{"compound": "chromatite (CaCrO₄)", "method": "DFT (PBEsol)", "calculated minimum direct energy gap [eV]": 2.265}
{"compound": "As1 Br1 Ca2", "space_group": "R3̄m", "method": "DFT-LDA", "calculated minimum direct energy gap [eV]": 1.446}
{"compound": "K2PdBr4", "space_group": "P4/mmm", "system": "+3% uniaxial strain along [001]", "method": "DFT-LDA", "remark": "doubtful", "hole eff. mass (directional harmonic avg.) [m_0]": 2.715}
{"compound": "Ga1 N2 Sc1", "space_group": "P3m1", "method": "DFT (PBEsol)", "VRH shear modulus G [GPa]": 58.15, "Young's modulus (Voigt–Reuss–Hill average) [GPa]": 155.3, "C11 [GPa]": 259.6, "C12 [GPa]": 121.2, "C13 [GPa]": 119.5}